Calculated properties

| formula | space group | system | method | result |
|---|---|---|---|---|
| tetragonal MoGeO4 | I4_1md | (110)-oriented surface, d_slab = 4.5 Å | r2SCAN | net moment 0.0 μB/atom |
| ScAl5N6 | P31m | - | MACE-MPA-0 (machine-learned potential) | lowest optical phonon at the zone centre (negative if imaginary) 204.5 cm⁻¹ |
| trigonal GaAlPAs | P3m1 | (11-20)-oriented surface, d_slab = 3.9 Å | HSE06 | ionization energy 6.2 eV |
| BaCu2Se2 | P-3m1 | (11-20) surface, 8.3 Å film | PBEsol+D3 | electron affinity 2.8 eV |